First-principles data

lead scandium antimonate (R3, no. 146), gap: HSE06, wavelength: 193, period: 100, width: 30, height: 150 by Meep, on r²SCAN with the gap of HSE06 -> wire-grid extinction ratio at 193 nm 41.0 dB, wire-grid transmittance at 193 nm 27 %
GeSi2As3 (P63/mcm) by hybrid DFT (HSE06) -> complexity factor of the holes in HSE06 1.7, hole mass in HSE06, in the lightest direction 0.11 mₑ, hole mass in HSE06, in the heaviest direction 0.73 mₑ, least vertical distance from the holes' band to the next, near its edge, in HSE06 1.07 eV, assured complexity factor of the holes in HSE06 1.7, assured density-of-states mass of the holes in HSE06 0.37 mₑ
CuBSe2 (I-42d, no. 122), temperature: 300 by Boltzmann equation in PET-MAD, on a structure that the potential relaxed and DFT didn't -> share of the lattice thermal conductivity that is tunnelling between modes at 300 K by the Boltzmann equation in a learned potential 3.01 %, share of the heat-carrying phonons' scattering that is by four-phonon collisions at 300 K by the Boltzmann equation in a learned potential 8.9 %, free path beyond which half of the heat is carried at 300 K by the Boltzmann equation in a learned potential 78.5 nm, lattice thermal conductivity along a at 300 K by the Boltzmann equation in a learned potential 6.25 W/(m K), lattice thermal conductivity along b at 300 K by the Boltzmann equation in a learned potential 6.25 W/(m K), lattice thermal conductivity along c at 300 K by the Boltzmann equation in a learned potential 6.93 W/(m K)
Tl3Cu5O4 (P2_1/c, no. 14) by r²SCAN+U -> magnetic moment 0.00 μB/atom
Cu2CdP8 (P21/c), temperature: 300, bands: hse06, carriers: holes, doping: 19 by phonons at Γ and the response to a field (r²SCAN+rVV10) -> static permittivity, as AMSET was given it 18.1, polar phonon's effective energy 9 meV
LuHfIrPtSb2 (R3m, no. 160) by r²SCAN+rVV10 -> volume 21.5 Å³/atom
chalcopyrite ZnGeSb2 (I-42d), (213) surface by DFT (r2SCAN) (remark: may be polar) -> surface energy 0.65 J/m2
MgAl3NOF12 (P1, no. 1) by r²SCAN+rVV10 -> calculated band gap 2.35 eV
RbBiO2 (C2/c, no. 15) by hybrid DFT (HSE06) -> calculated least direct gap 2.96 eV
KNaGdScS4 (P21/m) by DFT (r2SCAN) -> calculated band gap 2.16 eV
Lu2CrSbO7 (C2/c), temperature: 300 by r²SCAN+U (remark: without scattering by spins) -> lattice thermal conductivity in its best direction at 300 K by the Boltzmann equation in r2SCAN+U 2.65 W/(m K), mean lattice thermal conductivity with one isotope of each element at 300 K by the Boltzmann equation in r2SCAN+U 2.42 W/(m K), lattice thermal conductivity along a at 300 K by the Boltzmann equation in r2SCAN+U 2.30 W/(m K), lattice thermal conductivity along b at 300 K by the Boltzmann equation in r2SCAN+U 2.32 W/(m K), lattice thermal conductivity along c at 300 K by the Boltzmann equation in r2SCAN+U 2.62 W/(m K)
Si4B30As4P (P-1, no. 2) by r²SCAN+rVV10 with the gap of HSE06, with independent particles -> highest principal long-wave refractive index 2.80, energy of the single oscillator that stands for its dispersion 6.6 eV
Li5Ga2Al2 (P-3m1), (01-11) surface by DFT-PBEsol -> work function 3.14 eV
Cu2SiTe3 (Pnma, no. 62), temperature: 300 by Boltzmann equation in PBEsol -> mean lattice thermal conductivity at 300 K by the Boltzmann equation in PBEsol 1.87 W/(m K), lattice thermal conductivity in its worst direction at 300 K by the Boltzmann equation in PBEsol 1.62 W/(m K), ratio of the best direction's lattice thermal conductivity to the worst's at 300 K by the Boltzmann equation in PBEsol 1.27, mean width of the phonons, as a share of their frequency, at 300 K by the Boltzmann equation in PBEsol 2.68 %, share of the lattice thermal conductivity that is tunnelling between modes at 300 K by the Boltzmann equation in PBEsol 6.61 %
Ba3Pb4Zr2O7S4 (I4/mmm, no. 139) by DFT (r2SCAN) -> magnetic moment 0.00 μB/atom
Ta2VRe2 (P4/mmm), (111) surface by DFT (r2SCAN) -> surface energy 3.43 J/m2